Computed values

- wz-AlN:Zn,Zr with 8.33% Zn and 8.33% Zr as percentages of all cation sites, (0001) growth plane, +1% biaxial strain, disorder represented by a single quasi-random Al₄₀Zn₄Zr₄N₄₈ supercell: PBEsol (remark: not checked against measurements) static permittivity perpendicular to c (at fixed strain) 9.56, static permittivity along c (at fixed strain) 12.96
- the reaction SiHBr* → SiBr* + H* on Mo(321): r2SCAN+rVV10//rev-vdW-DF2 (remark: the same calculation in rev-vdW-DF2 missed its lab check; the path may rise further; only an estimate, as no saddle converged; the top lies below the separated reactants or products) activation barrier from the adsorbed reactant 0.14 eV
- α-quartz SiO2 in P3221, Al on Si's site next to N on O's site, charge 0, spin 1, about C1 symmetry, nucleus: N with 1 Si at 1.77 Å and 1 Al at 1.93 Å, part of the defect and with the most spin: HSE06 net p spin on the atom (in its PAW sphere) 1.160 electrons
- Ru_3 cluster on β-Si₃N₄(101̄0) with 4.5 NH₂ and 4.5 NH groups per nm², lowest-energy 3D or upright configuration: r2SCAN+rVV10 shortest Ru-Ru distance within the cluster 2.27 Å, shortest distance to a surface N atom 2.23 Å, net Bader charge on the cluster -0.07 e, net Hirshfeld spin moment on the cluster 5.8 μB, adhesion energy against the free cluster frozen in this shape (positive if bound) 2.83 eV